Calculated properties

Q: What does r2SCAN+U give for Li2CoInO4 (P2/c)?
A: The total magnetic moment per atom is 0.0 μ_B/atom.

Q: What does r²SCAN give for Ni6B5 (C2)?
A: The total magnetic moment per atom is 0.0 μ_B/atom.

Q: What does r²SCAN give for La3NiBi4Te2 (P4/nmm)?
A: The total magnetic moment per atom is 0.0 μ_B/atom.

Q: What does r2SCAN+U give for KNiFeF6 (F-43m)?
A: The total magnetic moment per atom is 0.3 μ_B/atom.

Q: What does r²SCAN give for perovskite gadolinium indate?
A: The total magnetic moment per atom is 0.0 μ_B/atom.

Q: What does r²SCAN give for cesium tetrafluoroaluminate (P4/mmm)?
A: The total magnetic moment per atom is 0.0 μ_B/atom.

Task: estimate the r2SCAN+rVV10 result for Gd2AsCl2 (P-3m1).
Answer: total magnetic moment per atom 0.0 μ_B/atom

Q: What does r2SCAN+U give for Fe3V3Mo2O18 (P2_1/m) (remark: the magnetic order is undecided)?
A: The total magnetic moment per atom is 0.0 μ_B/atom.

Task: estimate the HSE result for CoFeO(AsO4) (C2/c).
Answer: total magnetic moment per atom 0.0 μ_B/atom

Q: What does r²SCAN give for NaAcVO4 (P4/nmm)?
A: The total magnetic moment per atom is 0.0 μ_B/atom.

Q: What does r²SCAN give for Mn2O(CN2) (P-6m2)?
A: The total magnetic moment per atom is 0.0 μ_B/atom.

Task: estimate the r²SCAN result for ScUO4 (R-3m).
Answer: total magnetic moment per atom 0.0 μ_B/atom